Computed values

At the DFT-r2SCAN level, LiCr2SbO6 (Pmn21) shows a formation energy from the elements of -2.1 eV atom⁻¹. At the DFT-r2SCAN level, Au$_2$CdBi (No. 187) shows a bulk modulus B$_0$ of 86 GPa. According to DFT-PBE, UIrS3 (Pnma) has a mass density of 9.55 g/cm³, an energy above the lowest-energy combination of other phases of 91 meV atom⁻¹, an atomisation energy per atom of 5.45 eV atom⁻¹ and a DOS at E$_F$ of 1.29 per eV per atom. According to DFT-HSE06, ThICl$_3$ (No. 24) has a theoretical minimum direct band gap of 4.00 eV. According to DFT-r2SCAN, LiFe$_4$Se$_4$ (No. 35) has a mass density of 4.91 g/cm³ and an atomisation energy per atom of 3.83 eV atom⁻¹. According to DFT-r2SCAN, Li$_2$EuCu$_2$ (No. 139) has a theoretical electronic band gap of 0.0 eV. At the r2SCAN+rVV10 level, SnBiAsTe (No. 156) shows a total magnetic moment per atom of 0.0 Bohr magnetons per atom. According to DFT-r2SCAN, Rh$_3$B$_2$ (No. 194) has an average volume per atom of 11 Å^3/atom.